Simulation summary

At the optB88-vdW level, InTaO4 (Cmcm) (-2.4% biaxial strain in the (001) plane) shows a calculated band gap Eg of 2.65 eV.
According to hybrid DFT (HSE06), Sc4CoAg2Ga (R-3m) has a calculated band gap Eg of 0.00 eV.
At the rev-vdW-DF2 level, ordered Cs0.75Rb0.25Br (Im-3m) (on the lattice of Cs3RbCl4) shows a calculated band gap Eg of 4.53 eV.
According to DD-RSH-CAM, YGaO3 (P4mm) (on the lattice of BiGaO3) has a calculated band gap Eg of 5.79 eV.
According to B1WC, KTlInF7 (Amm2) has a calculated band gap Eg of 4.35 eV.
According to DFT (r2SCAN), BaCdMnO4 (Fmm2) has a calculated band gap Eg of 0.83 eV.
At the hybrid DFT (HSE06) level, BaCu2O2 (I41/amd) (+3% biaxial strain in the (110) plane) shows a calculated band gap Eg of 2.89 eV.
At the r2SCANh level, Mg2CdSn3O6 (Cm) (+4.5% shear strain between [100] and [010]) shows a calculated band gap Eg of 2.54 eV.
According to DFT (LDA), Ta5Fe4Co (P4/mmm) has a calculated band gap Eg of 0.00 eV.
According to hybrid DFT (HSE06), Ag2YAsO4 (P2/m) (on the lattice of Na2YAsO4) (remark: doubtful) has a calculated band gap Eg of 0.48 eV.
According to r2SCAN0, AsInPbCl6 (P312) has a calculated band gap Eg of 3.72 eV.
According to DFT (r2SCAN), BaAgP (P63/mmc) has a calculated band gap Eg of 0.33 eV.